With PBE+D3(BJ), we obtain for Ca3Hg3AsP2 in P-62m (remark: doubtful: it includes the strain energy of another functional's geometry) an excess enthalpy over a mechanical mixture of P-62m CaHgP and P-62m CaHgAs of 1.515 meV/atom.